Calculated properties

[r²SCAN] amorphous Ga-Zn oxide (Ga:Zn = 1:1), Zn atom (bonded to 4 O; 3.49 Å from the defect) at an O vacancy (charge +2; the missing O was bonded to 1 Ga and 3 Zn; nearest metals Ga at 2.2 Å, Zn at 2.7 Å, Zn at 2.8 Å, Zn at 2.8 Å and Zn at 3.1 Å) (remark: such values missed their lab check; a learned potential made the glass; includes a lasting rearrangement of the glass): ⁶⁷Zn NQCC (C_Q) = 16.4 MHz, asymmetry ηQ of the quadrupole coupling tensor = 0.37
[LAK on r2SCAN geometries] non-crystalline Ga-Zn oxide of metal composition Ga:Zn = 2:1, Zn atom (bonded to 4 O at 1.90 to 2.00 Å), defect-free, quenched sample 5 (remark: such values missed their lab check; a learned potential made the glass): ⁶⁷Zn NQCC (C_Q) = -12.8 MHz
[LAK on r2SCAN geometries] non-crystalline In–Ga–Zn oxide with [In]:[Ga]:[Zn] = 1:4:1, Zn atom (bonded to 4 O; 3.13 Å from the defect) at an O vacancy holding one H (charge +1; as H on metal; the missing O was bonded to 1 In, 1 Ga and 1 Zn; nearest metals Ga at 2.1 Å, Zn at 2.1 Å, In at 2.7 Å, Ga at 2.7 Å and Zn at 3.1 Å) (remark: such values missed their lab check; a learned potential made the glass): ⁶⁷Zn NQCC (C_Q) = -18.3 MHz
[r2SCAN with semicore states] non-crystalline In–Ga–Zn oxide with [In]:[Ga]:[Zn] = 2:1:3, Zn atom (bonded to 4 O at 1.93 to 2.01 Å), defect-free, quenched sample 7 (remark: such values missed their lab check; a learned potential made the glass): ⁶⁷Zn NQCC (C_Q) = -17.8 MHz
[r2SCAN with semicore states] non-crystalline In–Ga–Zn oxide with [In]:[Ga]:[Zn] = 1:3:2, Zn atom (bonded to 4 O at 1.93 to 2.00 Å), defect-free, quenched sample 6 (remark: such values missed their lab check; a learned potential made the glass): ⁶⁷Zn NQCC (C_Q) = 21.8 MHz
[HSE06 on r2SCAN geometries] amorphous Ga-Zn oxide (Ga:Zn = 1:5), Zn atom (bonded to 4 O; 3.49 Å from the defect) at an O vacancy holding two H (charge +2; as one H on metal and a hydroxyl; the missing O was bonded to 4 Zn; nearest metals Zn at 1.9 Å, Zn at 2.0 Å, Zn at 2.4 Å, Zn at 2.7 Å and Zn at 3.5 Å) (remark: such values missed their lab check; a learned potential made the glass; the sign means little, as η is near 1): ⁶⁷Zn NQCC (C_Q) = 13.2 MHz
[LAK on r2SCAN geometries] amorphous In-Zn oxide (In:Zn = 1:5), Zn atom (bonded to 5 O; 3.22 Å from the defect) at interstitial H (charge +1; as a hydroxyl; nearest metals In at 2.5 Å, Zn at 2.5 Å, Zn at 2.6 Å, Zn at 2.8 Å and Zn at 2.8 Å) (remark: such values missed their lab check; a learned potential made the glass; includes a lasting rearrangement of the glass; the sign means little, as η is near 1): ⁶⁷Zn NQCC (C_Q) = -7.0 MHz
[r²SCAN] non-crystalline In-Zn oxide of metal composition In:Zn = 1:2, Zn atom (bonded to 3 O; to 4 O without the defect; 1.56 Å from the defect) at an O vacancy (charge 0; the missing O was bonded to 4 Zn; nearest metals Zn at 1.6 Å, Zn at 1.7 Å, Zn at 1.8 Å, Zn at 2.4 Å and Zn at 3.4 Å) (remark: such values missed their lab check; a learned potential made the glass): ⁶⁷Zn NQCC (C_Q) = 14.8 MHz, asymmetry ηQ of the quadrupole coupling tensor = 0.73
[HSE06 on r2SCAN geometries] non-crystalline In–Ga–Zn oxide with [In]:[Ga]:[Zn] = 4:1:1, Zn atom (bonded to 4 O; 3.54 Å from the defect) at interstitial H (charge +1; as a hydroxyl; nearest metals Ga at 2.7 Å, In at 2.7 Å, In at 2.8 Å, In at 2.9 Å and In at 3.0 Å) (remark: such values missed their lab check; a learned potential made the glass; includes a lasting rearrangement of the glass): ⁶⁷Zn NQCC (C_Q) = -24.5 MHz
[r²SCAN] non-crystalline In–Ga–Zn oxide with [In]:[Ga]:[Zn] = 2:3:1, Zn atom (bonded to 5 O; to 4 O without the defect; 2.42 Å from the defect) at interstitial H (charge -1; as a hydroxyl; nearest metals Zn at 2.3 Å, Zn at 2.4 Å, Ga at 2.5 Å, Ga at 2.6 Å and Zn at 2.7 Å) (remark: such values missed their lab check; a learned potential made the glass; metals trap two of the electrons, and in HSE06 such forms are almost never as stable as charge +1): ⁶⁷Zn NQCC (C_Q) = -11.3 MHz, asymmetry ηQ of the quadrupole coupling tensor = 0.80
[HSE06 on r2SCAN geometries] non-crystalline In-Zn oxide of metal composition In:Zn = 1:3, Zn atom (bonded to 4 O; 2.72 Å from the defect) at interstitial H (charge -1; as a hydroxyl; nearest metals In at 2.5 Å, Zn at 2.5 Å, Zn at 2.6 Å, Zn at 2.6 Å and Zn at 2.7 Å) (remark: such values missed their lab check; a learned potential made the glass; it may ionize in a larger cell; metals trap two of the electrons, and in HSE06 such forms are almost never as stable as charge +1; includes a lasting rearrangement of the glass): ⁶⁷Zn NQCC (C_Q) = 20.3 MHz
[HSE06 on r2SCAN geometries] non-crystalline In–Ga–Zn oxide with [In]:[Ga]:[Zn] = 1:1:2, Zn atom (neighbours O at 1.90, 1.95 and 2.08 Å; H at 1.61 Å; nearest metal In at 3.21 Å; 1.61 Å from the defect) at interstitial H (charge -1; as H on metal; nearest metals Zn at 1.6 Å, Ga at 1.8 Å, Zn at 2.9 Å, Ga at 3.0 Å and Ga at 3.3 Å) (remark: such values missed their lab check; a learned potential made the glass; usually not the lowest form at this charge; includes a lasting rearrangement of the glass): ⁶⁷Zn NQCC (C_Q) = 19.8 MHz, asymmetry ηQ of the quadrupole coupling tensor = 0.74
[r2SCAN with semicore states] non-crystalline In–Ga–Zn oxide with [In]:[Ga]:[Zn] = 3:2:1, Zn atom (bonded to 4 O at 1.94 to 2.08 Å), defect-free, quenched sample 5 (remark: such values missed their lab check; a learned potential made the glass): ⁶⁷Zn NQCC (C_Q) = 22.6 MHz
[LAK on r2SCAN geometries] amorphous InGaZnO4 (cooled at 3 K/ps), Zn atom (bonded to 4 O at 1.92 to 2.04 Å), defect-free, quenched sample 6 (remark: such values missed their lab check; a learned potential made the glass): ⁶⁷Zn NQCC (C_Q) = 17.2 MHz
[LAK on r2SCAN geometries] non-crystalline Ga-Zn oxide of metal composition Ga:Zn = 1:2, Zn atom (bonded to 4 O at 1.87 to 2.08 Å), defect-free, quenched sample 7 (remark: such values missed their lab check; a learned potential made the glass): ⁶⁷Zn NQCC (C_Q) = -30.2 MHz
[LAK on r2SCAN geometries] non-crystalline In–Ga–Zn oxide with [In]:[Ga]:[Zn] = 5:1:6, Zn atom (neighbours O at 2.00, 2.01, 2.09 and 2.21 Å; H at 1.71 Å; nearest metal Zn at 2.85 Å; 1.71 Å from the defect) at interstitial H (charge -1; as H on metal; nearest metals Zn at 1.7 Å, In at 1.9 Å, Zn at 2.2 Å, Zn at 3.3 Å and Zn at 3.3 Å) (remark: such values missed their lab check; a learned potential made the glass; usually not the lowest form at this charge): ⁶⁷Zn NQCC (C_Q) = 18.4 MHz, asymmetry ηQ of the quadrupole coupling tensor = 0.70